Computed values

According to HISS, an O vacancy with 2 N in place of 2 O beside it near the interface of amorphous HfO2 on monolayer WS2 (1.1 Å from interface 1 on the amorphous HfO2 side) (remark: one site in one model; a metastable level in HSE06; involves a charge at which two N have bonded as N2 or its anion; a nearby site is lower; a lower state of another sort isn't counted; the defect moves or rebonds away from this site; includes a wider rearrangement of the stack; the same calculation in HSE06 missed its lab check) has an E(+5/+4) − Ev, 1L-WS2 of 1.69 eV and an E(+4/+3) − Ev, 1L-WS2 of 2.15 eV.